Simulation summary

We ran r²SCAN on HfNbTi2C4 in P2/m and found that its N(E) within ~0.2 eV of EF is 0.221 states/eV per atom.

We ran WC on AgCuIn in I4mm and found that its N(E) within ~0.2 eV of EF is 0.256 states/eV per atom and its average Fermi velocity is 11.76 10⁵ m/s.

We ran LDA on AgAl4 in R-3m (uniaxially strained by +2% along [11-20]) and found that its N(E) within ~0.2 eV of EF is 0.330 states/eV per atom, its energy relative to the unstrained structure is 2.540 meV atom⁻¹ and its applied uniaxial stress (σ > 0 for tension) is 2.369 GPa.

We ran r²SCAN on SrScPt2Ga2 in P-3m1 and found that its N(E) within ~0.2 eV of EF is 0.543 states/eV per atom, its Drude plasma energy ħω_p averaged over directions is 4.791 eV, its Drude ħω_p (ab-plane component) is 5.545 eV, its c-axis Drude plasma frequency is 2.715 eV, its direction-averaged ρλ is 13.69 10⁻¹⁶ Ω m² and its ρλ figure of merit for basal-plane transport is 10.64 10⁻¹⁶ Ω m².

We ran PBEsol on WTiSi3C5 in P3m1 (ε = -2.4% along [11-20], all other strain components zero) (remark: doubtful: the cells may differ in a second way, such as a distortion that only some of them made, so their differences needn't come from the stated change) and found that its N(E) within ~0.2 eV of EF is 0.246 states/eV per atom, its energy relative to the unstrained structure is 4.900 meV atom⁻¹ and its applied uniaxial stress (σ > 0 for tension) is -8.412 GPa.

We ran r²SCAN+SOC on TiIrPtNi in Pmmm (remark: doubtful: the cells may be in different spin or electronic states, so their differences needn't come from the stated change) and found that its N(E) within ~0.2 eV of EF is 0.777 states/eV per atom.

We ran HSE06 on Mg3PdGa2Al3 in P-62m and found that its N(E) within ~0.2 eV of EF is 0.306 states/eV per atom.

When Zr2VN in Immm is calculated with HISS, the N(E) within ~0.2 eV of EF is 0.700 states/eV per atom and the average Fermi velocity is 3.221 10⁵ m/s.